compound; system; theory; remark; stable charge state q at EF = EV (amorphous InGaZnO4) [e]; stable charge state with the Fermi level at the conduction band minimum of a-InGaZnO4 [e]
interstitial O near the interface of amorphous SiO2 on amorphous InGaZnO4 (model 2); 1.1 Å into the amorphous InGaZnO4 from interface 2, bonded to 2 In + 1 Zn at charge +2, bonded to 2 In + 1 Zn at charge -2; r2SCAN meta-GGA; "one site in one model; shallow levels aren't counted; the defect moves or rebonds away from this site"; 1; -2
O vacancy in the vicinity of the a-InGaZnO4/a-Al2O3 interface; 5.1 Å into the amorphous InGaZnO4 from interface 2, at a site bonded to 2 In + 2 Zn; TASK; "one site in one model; shallow levels aren't counted; includes a wider rearrangement of the stack; a lower structure may be missing"; 2; 0.00
an O vacancy with added 2 F near the interface of amorphous HfO2 on amorphous InGaZnO4; 0.0 Å into the amorphous HfO2 from interface 1; HISS; "one site in one model; shallow levels aren't counted; includes a wider rearrangement of the stack"; 2; 0.00